DFT results

* Mg2RhCuO6 in No. 146, under uniaxial strain of +3% in the [11-20] direction, other dimensions fixed: r²SCAN strain energy 7.416 meV atom⁻¹, uniaxial stress σ (positive in tension) 8.095 GPa
* MnFeGe in No. 59, +0.8% isotropic strain within the (001) plane: LDA strain energy 1.506 meV atom⁻¹, mean in-plane stress σ∥ (positive = tensile) 2.478 GPa
* beta-lithium phosphate, under uniaxial strain of -3% in the [100] direction, other dimensions fixed: GGA-PBEsol strain energy 4.367 meV atom⁻¹, uniaxial stress σ (positive in tension) -4.243 GPa
* Hf2TiRu in No. 123, +1.5% isotropic strain within the (001) plane: TPSS (remark: doubtful) strain energy 5.041 meV atom⁻¹
* NaAgBaFeV2O8 in No. 156, (0001) plane strained biaxially by +2%, remaining dimensions unchanged: PET-OMAD-S (machine-learned potential) strain energy 7.656 meV atom⁻¹, mean in-plane stress σ∥ (positive = tensile) 4.608 GPa
* GeSb2Te4 in R3m, -1.2% uniaxial strain along [11-20]: rev-vdW-DF2 strain energy 0.782 meV atom⁻¹, uniaxial stress σ (positive in tension) -0.659 GPa
* L12 Pd3Sn in Pm-3m, -1.5% biaxial strain in the (111) plane: r²SCAN strain energy 6.880 meV atom⁻¹, mean in-plane stress σ∥ (positive = tensile) -4.761 GPa
* TaMoIr2Co4 in No. 65, [001] axis strained uniaxially by +1.5%: PET-OMat-S (machine-learned potential) strain energy 2.231 meV atom⁻¹, uniaxial stress σ (positive in tension) 3.697 GPa
* Ag2ZnSiO4 in Pc, +1.6% biaxial strain in the (001) plane: PET-MAD-S 1.6 (machine-learned potential) strain energy 2.076 meV atom⁻¹, mean in-plane stress σ∥ (positive = tensile) 1.643 GPa
* Ti3Ru3IrPt2Sn3 in No. 44, [100] axis strained uniaxially by +2.25%: r²SCAN strain energy 4.041 meV atom⁻¹, uniaxial stress σ (positive in tension) 3.730 GPa
* Nb3B4 in No. 71, +1.5% [010]/[100] shear strain: SevenNet-0 (machine-learned potential) strain energy 0.725 meV atom⁻¹, tangential stress 1.471 GPa
* Nb7Mo in P4/mmm, +1.5% biaxial strain in the (110) plane: r²SCAN (remark: doubtful) strain energy 3.981 meV atom⁻¹
* In5GaAs2Sb4 in No. 8, (010) plane strained biaxially by +1%, remaining dimensions unchanged: r²SCAN strain energy 2.170 meV atom⁻¹, mean in-plane stress σ∥ (positive = tensile) 1.116 GPa
* Mg2LaAs2 in No. 164, (0001) plane strained biaxially by +4.5%, remaining dimensions unchanged: PET-MAD-S 1.6 (machine-learned potential) strain energy 39.23 meV atom⁻¹, mean in-plane stress σ∥ (positive = tensile) 5.256 GPa
* coloradoite (mercury telluride), -2% isotropic strain within the (110) plane: PET-MAD-S 1.6 (machine-learned potential) strain energy 4.594 meV atom⁻¹, mean in-plane stress σ∥ (positive = tensile) -1.145 GPa
* WRh2Al in No. 123, (100) plane strained biaxially by +2%, remaining dimensions unchanged: SCAN (remark: doubtful: the differences between the cells may be largely numerical noise or rounding) strain energy 19.02 meV atom⁻¹
* silica in No. 19, -1% isotropic strain within the (001) plane: MACE-MPA-0 (machine-learned potential) strain energy 0.456 meV atom⁻¹, mean in-plane stress σ∥ (positive = tensile) -0.473 GPa
* Zn4AlGaO7 in No. 194, +1.5% isotropic strain within the (0001) plane: GGA-PBEsol strain energy 4.349 meV atom⁻¹, mean in-plane stress σ∥ (positive = tensile) 4.397 GPa
* PtAuAg2 in No. 166, under uniaxial strain of +2.4% in the [0001] direction, other dimensions fixed: PET-MAD-S 1.6 (machine-learned potential) strain energy 5.370 meV atom⁻¹, uniaxial stress σ (positive in tension) 4.160 GPa
* Ba2CdS3 in No. 62, +3.6% [100]/[001] shear strain: rev-vdW-DF2 strain energy 2.916 meV atom⁻¹, tangential stress 0.899 GPa
* bismuth nickelate in No. 161, [0001] axis strained uniaxially by -1%: r²SCAN strain energy 0.639 meV atom⁻¹, uniaxial stress σ (positive in tension) -1.545 GPa
* Ge2Si3 in No. 74, (010) plane strained biaxially by +2%, remaining dimensions unchanged: MACE-MPA-0 (machine-learned potential) strain energy 9.701 meV atom⁻¹, mean in-plane stress σ∥ (positive = tensile) 3.457 GPa
* V8Zn in No. 139, [100] axis strained uniaxially by -0.5%: GGA-PBEsol strain energy -0.035 meV atom⁻¹, uniaxial stress σ (positive in tension) -0.103 GPa
* rutile vanadium dioxide in No. 136, +1.5% [110]/[001] shear strain: MACE-MPA-0 (machine-learned potential) strain energy 0.621 meV atom⁻¹, tangential stress 1.278 GPa